Formula, Functional, Result
hexagonal Ti(10-10) on rhombohedral CuGaO2(01-12), r2SCAN+rVV10, minimum distance across the interface d_min 1.82 angstrom; interface dipole Δ -0.768 eV
"cubic Ta3Al2C(110) on cubic CaO(100), lattice match 2", r2SCAN+rVV10, minimum distance across the interface d_min 1.94 angstrom; interface dipole Δ 2.97 eV
"P-6m2 WC(10-10) on Pmn21 Ag3PS4(010), fit 2", r2SCAN+rVV10, minimum distance across the interface d_min 1.78 angstrom; interface dipole Δ 0.457 eV
face-centered cubic Au(111) on wolframite-type ZnWO4(010), r2SCAN+rVV10, minimum distance across the interface d_min 2.76 angstrom; interface dipole Δ 0.0801 eV
CrB-type TaB(001) on rhombohedral GeSb2Te4(0001), r2SCAN+rVV10, minimum distance across the interface d_min 2.26 angstrom; interface dipole Δ -0.756 eV
"cubic ScB12(100) on orthorhombic GeS(001), lattice match 3", r2SCAN+rVV10, minimum distance across the interface d_min 1.88 angstrom; interface dipole Δ 0.222 eV
rhombohedral Sb(0001) on rhombohedral Bi2Te3(0001), r2SCAN+rVV10, minimum distance across the interface d_min 3.58 angstrom; interface dipole Δ -0.0171 eV
foordite SnNb2O6(100) on trigonal SiO2(10-10), r2SCAN+rVV10, minimum distance across the interface d_min 1.64 angstrom